MACE-MPA-0+D3(BJ) (machine-learned potential) run on monoclinic ordered HfS1.75Se0.25 (Cm, No. 8) finished: bulk modulus B = 43 GPa
r2SCAN run on cubic Nb3V (1 1 0) surface (Fm-3m, No. 225), 9.1 Å slab finished: electronic density of states near the Fermi level (within about 0.2 eV) = 1.392 states/eV per atom
r2SCAN run on hexagonal BaPdO3 (P6_3mc, No. 186) (remark: doubtful) finished: hole eff. mass (directional harmonic avg.) = 3.209 m_0
r2SCAN run on Na8Mo2N4SO3 (P1) finished: volume = 16 Å3/atom
PBEsol run on Mg3ZrIr4 (Im-3m), neutral Zr vacancy, 32-atom cell (remark: doubtful: the average over energy may be far from the value at the Fermi level itself, and can even change the other way) finished: electronic density of states near the Fermi level (within about 0.4 eV) = 0.639 states/eV per atom
r2SCAN+SOC run on Ta2WMo8 (C2/m), (001) surface, 6.8 Å film (remark: doubtful: it includes the strain energy of another functional's geometry) finished: E_surf = 3.5 J m-2
r2SCAN run on monoclinic Mg2Cd3Se2Te3 (Cm, No. 8), neutral Mg monovacancy (next to 3 Se and 1 Te), simulation box of 30 atoms finished: average displacement of first-nearest-neighbor atoms away from the defect site = -0.069 Å, maximum atomic displacement in the host lattice = 0.242 Å
PBEsol run on tetragonal Sc2Pd2Ag (P4/mbm, No. 127), neutral Sc monovacancy, relative to the pure elements, supercell of 30 atoms (remark: doubtful) finished: formation energy = 2.6 eV